Calculated properties

Within r2SCAN-L, Rh7Al3 in C2/m, #12 is found to have a N(E) within ~0.2 eV of E_F of 0.746 states/eV per atom.
The (110) facet of Rh4Cu in I4/m, #87 (8.4 Å thick film) was studied in DFT-PBEsol, where its N(E) within ~0.2 eV of E_F equals 1.573 states/eV per atom.
Within DFT-HSE06, the (10-11) facet of Pt3Pd2Zn4 in P-3m1, #164 (10.1 Å thick film) is found to have a N(E) within ~0.2 eV of E_F of 0.255 states/eV per atom.
Ba6IrPt in R-3, #148 was studied in TASK, where its N(E) within ~0.2 eV of E_F equals 0.895 states/eV per atom.
Within DFT-PBEsol, NbW in Amm2, #38 is found to have a N(E) within ~0.2 eV of E_F of 0.609 states/eV per atom.
Within MS0, the (100) surface of W2Al5 in P4/mbm (13.7 Å film) (remark: doubtful) is found to have a N(E) within ~0.2 eV of E_F of 0.521 states/eV per atom.
A (110) slab of MoPtPd (around 11 Å in thickness, indices relative to the ordered structure's axes) was studied in DFT-PBEsol, where its N(E) within ~0.2 eV of E_F equals 0.871 states/eV per atom.
ordered YTe0.5Se0.5 in P63/mmc, #194 was studied in OFR2, where its N(E) within ~0.2 eV of E_F equals 0.311 states/eV per atom.
Within DFT-HSE06, La3Al4Ge2 in C2/m, #12 is found to have a N(E) within ~0.2 eV of E_F of 0.286 states/eV per atom.
Within DFT-PBEsol, the (100) facet of KAgInCl6 in C2, #5 (10.4 Å thick film) is found to have a N(E) within ~0.2 eV of E_F of 0.556 states/eV per atom.
Within DFT-r2SCAN, the (11-20) facet of V4InC2Sb in P-6m2, #187 (7.7 Å thick film) is found to have a N(E) within ~0.2 eV of E_F of 0.719 states/eV per atom.
Within HISS, Y3Rh2Au3 in P-62m, #189 is found to have a N(E) within ~0.2 eV of E_F of 0.355 states/eV per atom.
Within r2SCAN+D3(BJ)+SOC, the (100) surface of HfIr2In in I4/mmm (6.4 Å film) is found to have a N(E) within ~0.2 eV of E_F of 0.705 states/eV per atom.
The (001) facet of HgSn3SbAs in P21/m, #11 (8.9 Å thick film) was studied in DFT-PBEsol, where its N(E) within ~0.2 eV of E_F equals 0.484 states/eV per atom.
Within MS-B86bl, Hf4Mn in I4/m is found to have a N(E) within ~0.2 eV of E_F of 0.909 states/eV per atom.
The (10-10) facet of Nb6C5N in P-31m, #162 (4.6 Å thick film) was studied in DFT-r2SCAN, where its N(E) within ~0.2 eV of E_F equals 0.899 states/eV per atom.